r2SCAN predicts that K2SiTe5 in I4/mcm has a theoretical density of 4.43 g/cm^3, an energy relative to the most stable decomposition products of 16 meV atom⁻¹ and a cohesive energy of 2.82 eV atom⁻¹.